DFT results

compound, theory, remark, rate per path of exchange with a surface atom (25 °C) [s⁻¹], rate per path of exchange with a surface atom (100 °C) [s⁻¹], rate per path of exchange with a surface atom (250 °C) [s⁻¹], rate per path of exchange with a surface atom (400 °C) [s⁻¹]
Zn_1 on Cu(100), transition-state theory on r2SCAN+rVV10, "this method missed its lab check on barriers; the prefactor is assumed, and may be tenfold off", 0.00094, 1.3, 4800, 460000
W_1 on Au(111), transition-state theory on RPBE with r2SCAN+rVV10's prefactor, "the same calculation in r2SCAN+rVV10 missed its lab check on barriers; the adatom is metastable, as it's lower once it enters or rearranges the surface; the prefactor is assumed, and may be tenfold off; only a scale, as the barrier is under 3 kT", 1.6e+11, 2.7e+11, 4.6e+11, 6.3e+11
Ge_1 on Mo(211), transition-state theory on RPBE with r2SCAN+rVV10's prefactor, "the same calculation in r2SCAN+rVV10 missed its lab check on barriers; the prefactor is assumed, and may be tenfold off", 4.4e-15, 1.1e-09, 0.0014, 3.6
Ti_1 on Al(110), transition-state theory on r2SCAN+rVV10, "this method missed its lab check on barriers; the adatom is metastable, as it's lower once it enters or rearranges the surface; the prefactor is assumed, and may be tenfold off", 6e+09, 2.5e+10, 1.3e+11, 3.1e+11